Crystal  System  Theory  Remark  d(Ni–N) at the transition state for the bond being cleaved [Å]  Imaginary frequency of the transition state (magnitude, rigid slab) [cm-1]  net Bader charge of the adsorbate at the transition state [e]  Zero-point vibrational energy correction to the forward reaction barrier [eV]
the reaction Ni(iPr-dad)2* → Ni(iPr-dad)* + iPr-dad* on Ni(111)  iPr-dad: 1,4-diisopropyl-1,4-diazabutadiene  rev-vdW-DF2  the barrier may be far too high, as the path may not begin at the reactant's lowest pose; DFT didn't follow the whole path  2.81  43  -0.41  -0.09